DFT results

With HSE, we obtain for a palladium dopant on an aluminum site in AlN (aluminium nitride) (charge 0, spin 3/2, about C3v symmetry, nucleus: Al with 4 N at 1.89 to 1.91 Å, 4.98 Å from the atom with the most spin) (remark: the isotropic part lacks core polarization) a ²⁷Al principal hyperfine constant Aii (smallest in magnitude) of 1.24 MHz, an aluminum-27 A-tensor principal value ranked second by magnitude of 1.24 MHz and a principal ²⁷Al hyperfine coupling of largest magnitude of 2.34 MHz. With HSE, we obtain for a gallium dopant on an aluminum site adjacent to a nitrogen dopant on an oxygen site in alpha-aluminum(III) oxide (space group No. 167) (charge +2, spin 1/2, about C1 symmetry, nucleus: Al with 6 O at 1.84 to 2.04 Å, 2.88 Å from the atom with the most spin) (remark: the isotropic part lacks core polarization) a ²⁷Al principal hyperfine constant Aii (smallest in magnitude) of 11.8 MHz, an aluminum-27 A-tensor principal value ranked second by magnitude of 12.5 MHz and a principal ²⁷Al hyperfine coupling of largest magnitude of 18.6 MHz.